First-principles data

| crystal | functional | formation energy relative to the atom in crystalline Si [eV] | migration barrier [eV] |
|---|---|---|---|
| Si hop along Si⁰–Si²⁺–O at a rough SiO$_2$/Si(001) interface (entry 8, d(Si–Si) = 2.30 Å, ∠Si–O–Si = 132°) | PET-MAD (a learned potential) | 4.70 | 0.0344 |